Simulation summary

AgBiCa (P-62m) was studied in DFT-r2SCAN, where its density equals 7.47 g/cm³, its energy above competing phases equals -24 meV/atom and its states at Fermi level equals 0.00 per eV per atom.

Within r²SCAN+rVV10, WOSBr6 (C2) is found to have a density of 4.69 g/cm³, an energy above competing phases of 49 meV/atom and a cohesive energy of 3.21 eV/atom.

Within DFT-r2SCAN, GaReRhV (F-43m) is found to have a density of 12.40 g/cm³, an energy above competing phases of 190 meV/atom, a cohesive energy of 5.52 eV/atom and a states at Fermi level of 0.25 per eV per atom.

Within DFT-r2SCAN, AlBe2LiS4 (I-42m) is found to have a density of 2.24 g/cm³, an energy above competing phases of 56 meV/atom and a cohesive energy of 4.37 eV/atom.